Calculated properties

ZrNF (#14), (100) face by r²SCAN -> VBM depth below vacuum 5.64 eV
Rb₂HfTe₃O₁₂ (#166) by r²SCAN -> elastic shear modulus 85 GPa, modulus of elasticity 207 GPa
SrGaAsO (P63mc), (11-21) surface by r²SCAN -> surface energy per unit area 0.83 J m⁻²
Ni₂FeSbO₆ (#146) by r2SCAN+U -> site magnetic moment (max.) 3.92 μB, magnetic polarization J 0.11 T, lowest energy among non-FM spin configurations, referenced to FM -61 meV per magnetic atom
Pb₃Sn (#115) by r2SCAN+rVV10 -> heat of formation 0.21 eV per atom
double perovskite Ba2MnWO6 (Fm-3m), temperature: 300, mass of: W, mass: 96.0 by Boltzmann equation in the hybrid HSE06, with W's mass set to 96 (remark: without scattering by spins) -> b-axis lattice thermal conductivity κ_lat at 300 K with mass substitution on one element (HSE06, phonon BTE) 3.54 W/mK, lattice thermal conductivity along the c axis at 300 K (BTE, HSE06) with the atomic mass of one element altered 3.54 W/mK
HfMoSb₄ (#8) by Boltzmann equation in r2SCAN -> wave-like tunneling fraction of the lattice thermal conductivity at 300 K from the Boltzmann transport equation with r2SCAN 0.69 %, ⟨Γ/ω⟩ (phonon BTE, r2SCAN, 300 K) 0.61 %
Tl₂MnSnTe₄ (#121) by r²SCAN (remark: without LO-TO splitting) -> highest Γ-point phonon frequency 200 cm⁻¹
TiAg2 (P4/nmm) by r²SCAN -> λ⟨ω²⟩ (r2SCAN, with any SOC correction) 148 meV², Allen–Dynes logarithmic average frequency 16.4 meV
Li2PbSiS4 (I-42m) by an optimally tuned hybrid (PBE-based) -> tuned short-range exact-exchange mixing parameter 29.1 %, position variance ⟨r²⟩ − ⟨r⟩² of the tuning Wannier function 3.57 Å²
Sc₆Fe₂Al (#71), (011) face by r²SCAN -> surface energy per unit area 1.48 J m⁻²
Zr2TlC (P63/mmc), (10-10) surface by r²SCAN -> surface energy per unit area 1.70 J m⁻²